Computed values

| Crystal | Method | Remark | Transition-state Ru–O bond length for the bond being broken [Å] | ν‡ (magnitude of the imaginary frequency, fixed slab) [1/cm] | Bader charge on the adsorbate in the transition state (net) [e] | ZPE correction to E$_{a}$,fwd [eV] |
|---|---|---|---|---|---|---|
| scission of surface-bound RuO$_{3}$(OH) into surface-bound RuO$_{3}$ and OH on the Al/Ru termination of RuAl(110) | rev-vdW-DF2 | further bonds break past the saddle | 2.78 | 108 | -4.35 | -0.03 |